r2SCAN gives the lithium zinc gallium arsenide LiZnGaAs₂ (Fdd2) a calculated band gap of 0.94 eV. HSE06 predicts that MoB₂O₆ (C2) has a calculated band gap of 5.86 eV. HSE06+D3 predicts that In2Al3BiSb4 (R3m) has a calculated band gap of 1.07 eV. DD-RSH-CAM with spin-orbit coupling gives the cesium lanthanum indium iodide CsLaIn₄I₈ (P1) a calculated band gap of 2.87 eV. HSE06+D3 predicts that IOCl (R3̄) has a calculated band gap of 2.81 eV. DD-RSH-CAM with spin-orbit coupling gives ordered Ge₀.₂₅Si₀.₇₅C (Pmn2₁) a calculated band gap of 3.45 eV. HSE06 gives the aluminum carbide Al₆C₅ (R3̄c) a calculated band gap of 0.00 eV. HSE06 predicts that the rubidium zinc gold telluride RbZnAuTe₂ (Pbcm) has a calculated band gap of 2.27 eV. HSE06 gives the indium aluminum selenide InAlSe₃ (Cm) a calculated band gap of 1.71 eV. rev-vdW-DF2 predicts that the Li-Pt compound Li₃Pt₂ (R3̄m) has a calculated band gap of 0.00 eV. HSE06 predicts that CdTeSe (P2₁3) has a calculated band gap of 1.22 eV. r2SCAN gives ordered Hf₀.₅Ti₀.₅B (Pmc2₁) a calculated band gap of 0.00 eV.